| compound | case | method | remark | result |
|---|---|---|---|---|
| the (22-43) twin boundary in WC-type MoP | - | r²SCAN | not checked against measurements | grain boundary energy 1.946 J/m²; excess volume per area 0.28 Å |
| amorphous SiO2 surface with 4.1 fluorine atoms per square nanometer | etch step (*O)2SiF2 + CF2(g) → (*O)SiF2-CF2-*O (CF2 inserting into the Si-O back bond), Si–F = 1.56/1.58 Å and Si–O = 1.60/1.61 Å for one Si of the site before scission of its 1.61 Å bond, 1.45 nm² supercell | rev-vdW-DF2//r2SCAN+rVV10 | r2SCAN+rVV10 missed its lab check on barriers; one patch of a glass that a learned potential made; one site of one small amorphous model; the surface is metastable, as it has a lower form | activation barrier (from the adsorbed state) 0.48 eV; transition-state energy (relative to the separated reactants) 0.25 eV; reverse barrier 0.96 eV; overall barrier (largest rise from any state to a later one) 0.48 eV |
| reaction between H2O2 and In(OH)2(OGa(OH)2(H2O))(H2O) in water yielding Ga(OH)2(OOH)(H2O) and In(OH)3(H2O) | 1 mol dm⁻³ in pure water, undissociated forms, no explicit solvent | DLPNO-CCSD(T)/CBS//B3LYP-D4 plus ωB97M-V/SMD solvation | checked against only a few measurements | Gibbs energy of reaction at 25 °C 39.9 kJ/mol |
| gaseous N,N'-diisopropylformamidine (HiPr-fmd) | C atom (bonded to H and 2 N), free molecule | r2SCAN ΔSCF on r2SCAN+rVV10 geometries | - | core-level C 1s binding energy (from the vacuum level, calibrated to one measured line) 291.88 eV; core-level C 1s binding-energy shift (relative to C bonded to 4 H in gaseous CH4) 1.04 eV; initial-state part of the C 1s shift (relative to C bonded to 4 H in gaseous CH4) 2.09 eV; final-state (screening) part of the C 1s shift (relative to C bonded to 4 H in gaseous CH4) -1.05 eV |
| Mg-doped monoclinic Hf0.5Zr0.5O2 (P21/c) with Mg on 3.12% of cation sites and charge-compensating vacancies on 1.56% of O sites | zero stress, one Zr16Hf15MgO63 special quasirandom structure (SQS) | DFT-LDA | - | mean static permittivity (at fixed strain) 18.1; lowest principal static permittivity (at fixed strain) 15.0; middle principal static permittivity (at fixed strain) 18.9; highest principal static permittivity (at fixed strain) 20.5 |
| polar orthorhombic (Pca21) ZrO2 with Ti on 6.25% of the cation sites | (001) film at -2% biaxial strain, one quasi-random Zr30Ti2O64 cell | r2SCAN+rVV10 | - | mean Bader charge of Ti 2.35 e; mean Bader charge of Zr 2.69 e; mean Bader charge of O -1.33 e |
| amorphous InGaZnO4 with a low mass density of 4.75 g cm⁻³ | O atom (neighbours Ga at 1.78 Å (which has 4 O), Ga at 1.79 Å (3 O); 2.83 Å from the defect) at interstitial H (charge -1; as H on metal; nearest metals Ga at 1.6 Å, Ga at 3.3 Å, Zn at 3.5 Å, Zn at 3.5 Å and Ga at 3.6 Å) | LAK ΔSCF on r2SCAN geometries | not checked against measurements; a learned potential made the glass; usually not the lowest form at this charge; includes a lasting rearrangement of the glass; without the cell's charged background, about 0.2 eV higher per unit of positive charge | core-level O 1s binding-energy shift (relative to its element's mean in the defect-free film) -1.22 eV |
| AlHCl2* → AlHCl* + Cl* on Ru(0001) | - | optB88-vdW//rev-vdW-DF2 | the same calculation in rev-vdW-DF2 missed its lab check; the saddle is mainly another motion than the bond's breaking | activation barrier from the adsorbed reactant 0.10 eV; energy of the transition state relative to the gas-phase reactant -2.75 eV |
| Cu2O(100) surface bearing 5.6 bridging OH groups per nm², representing the native oxide of copper | reaction EtOH → OEt* + H* (by O-H scission; EtOH = ethanol), 1.43 nm² slab cell, gas phase at 10 Pa | transition-state theory on HSE06-D3(BJ)//r2SCAN+rVV10 | r2SCAN+rVV10 missed its lab check on sticking probabilities; the product can fall back, so it assumes a further step that takes 1 s; with estimated vibrations | log10 of the net rate per site in s⁻¹, ignoring competing reactions (150 °C) -4.7; log10 of the net rate per site in s⁻¹, ignoring competing reactions (250 °C) -6.4; log10 of the net rate per site in s⁻¹, ignoring competing reactions (350 °C) -7.6; log10 of the net rate per site in s⁻¹, ignoring competing reactions (450 °C) -8.4 |
| Si32P4O74 supercell representing PSG with Si/P = 8 | reaction P-O + NH3 → P-NH2 + H-O of one molecule with one P-O bond, pre-reactive complex at a 1.57 Å bond chosen as representative, in a 134° P–O–Si bridge, with 4 O on the attacked P and 1 P + 1 Si on the leaving O | r2SCAN+rVV10 | the glass is a bond-switching model | Bader charge of the attacked P 3.76 e; Bader charge of the leaving O -1.59 e; Bader charge of the molecule's N -1.19 e; Bader charge of the transferred H 0.39 e |
| first transition state in the aqueous cleavage of the Si-O bond of SiH-O at a corner of the cage Si4O6, whose other corners bear H (a cluster model of hydrogen silsesquioxane) by acid hydrolysis with H3O⁺ | 3 further explicit waters, etchant at 1 mol/L, associative path; at this point: Si-O forms | B3LYP-D4/C-PCM | - | Si-O distance (bond to the leaving group) 1.668 Å; magnitude of the imaginary frequency 60 cm-1; Si-O distance (forming bond) 2.473 Å; angle between the forming bond and the bond to the leaving group 79 degrees |
| self-trapped holes (a peroxide at charge +2) in amorphous In-Ga-Zn oxide (In:Ga:Zn = 10:1:1) | Fermi level at the conduction band minimum, against the perfect film | r²SCAN | a learned potential made the glass; not checked against measurements, and a related check on crystals missed | standard deviation over sites at the top of the valence band of the formation energy (charge +2) 0.28 eV |